Calculations on Cu2ZnSnS4 (Pmn21) with PBE+D3 yield a total-energy difference E − E_I-4 of 9.64 meV atom⁻¹.
With PBE, we obtain for wurtzstannite Ag2ZnSnS4 (remark: doubtful: it includes the strain energy of another functional's geometry) a total-energy difference E − E_I-4 of 10.99 meV atom⁻¹.
Calculations on LiH2N (Fddd) with MACE-MPA-0+D3(BJ) (machine-learned potential) yield a total-energy difference E − E_I-4 of 7.78 meV atom⁻¹.